Calculated properties

## intermetallic Y₆Ag₅In (Cmmm)
r²SCAN results
bulk modulus B_0: 70 GPa

## intermetallic SrPtCu₄ (P-6m2)
r²SCAN results
bulk modulus B_0: 110 GPa

## Sc₅Te₆ (scandium telluride) (P-3m1)
r²SCAN+rVV10 results
bulk modulus B_0: 56 GPa

## intermetallic Ca₃PtGa₃Sn₂ (P-62m)
r²SCAN results
bulk modulus B_0: 60 GPa

## Ba₃PtS₂ (barium platinum sulfide) (Immm)
r²SCAN+rVV10 results
bulk modulus B_0: 45 GPa

## intermetallic Ta₅W (Cmmm)
r²SCAN results
bulk modulus B_0: 217 GPa

## C8H16Cl2S2Se (C2/c)
r²SCAN+rVV10 results
bulk modulus B_0: 14 GPa

## Ag2CdSnSe2S2 (Fmm2)
r²SCAN+rVV10 results
bulk modulus B_0: 57 GPa